Simulation summary

RPBE on r²SCAN geometries gives vacancy-mediated migration of tantalum in rhodium aluminide (Pm3̄m, no. 221) (substitutional on the Rh site, paired with V_Rh) a μ(Ta) in the lowest-energy state of 0 Bohr magnetons.
r²SCAN predicts that Ta_Hf in hafnium metal (P6₃/mmc, no. 194) has an atomic magnetic moment of tantalum of 0 Bohr magnetons, a relaxation volume of -4.6 Å^3 and a closest Ta-Hf contact of 3.09 Å.